According to LDA+SOC, substitutional Re on the Sn site in 2H-SnS₂ (1 out of 9) (remark: doubtful) has a M$_{tot}$ per cell of 0.117 Bohr magnetons, a largest atomic spin magnetic moment of 0.072 Bohr magnetons and a magnitude of the largest atomic orbital magnetic moment of 0.029 Bohr magnetons.
At the LDA level, rhodium substituting for hafnium (Rh$_{Hf}$) in hafnon (HfSiO$_{4}$) (sublattice concentration 1/8) shows a M$_{tot}$ per cell of 1 Bohr magnetons and a largest atomic spin magnetic moment of 0.530 Bohr magnetons.
At the r²SCAN level, copper substituting for nickel (Cu$_{Ni}$) (16-fold site) in AuBe5-type UNi$_{5}$ (sublattice concentration 1/20) (remark: doubtful: the moment doesn't fit the electron count, so bands are partly filled on this k-mesh) shows a M$_{tot}$ per cell of 0.852 Bohr magnetons and a largest atomic spin magnetic moment of 0.885 Bohr magnetons.
At the HSE06 level, a neutral vacant lithium site (Va$_{Li}$) (site 2 of 2) in monoclinic Li$_{2}$MgIrO$_{4}$ (space group No. 10) (32-atom host supercell) shows a M$_{tot}$ per cell of 5 Bohr magnetons and a largest atomic spin magnetic moment of 0.797 Bohr magnetons.
According to r²SCAN, Sb substituting for Mg in MgLaCuP2 (space group P3m1) (1 in 6) (remark: doubtful) has a M$_{tot}$ per cell of 0.037 Bohr magnetons and a largest atomic spin magnetic moment of 0.002 Bohr magnetons.
According to PBEsol+SOC, silver substituting for molybdenum (Ag$_{Mo}$) in scheelite-type SrMoO$_{4}$ (sublattice concentration 1/4) has a M$_{tot}$ per cell of 2.993 Bohr magnetons, a largest atomic spin magnetic moment of 0.575 Bohr magnetons and a magnitude of the largest atomic orbital magnetic moment of 0.009 Bohr magnetons.
According to r²SCAN+D3(BJ), Te substituting for Sb (site 3 of 3) in In2Ga2AsSb3 (space group Pm) (1 in 12) (remark: doubtful: the moment doesn't fit the electron count, so bands are partly filled on this k-mesh) has a M$_{tot}$ per cell of 0.556 Bohr magnetons and a largest atomic spin magnetic moment of 0.047 Bohr magnetons.
According to N12, V substituting for Cu in chalcostibite CuSbS2 (space group Pnma) (1 in 8) has a M$_{tot}$ per cell of 1.938 Bohr magnetons and a largest atomic spin magnetic moment of 1.696 Bohr magnetons.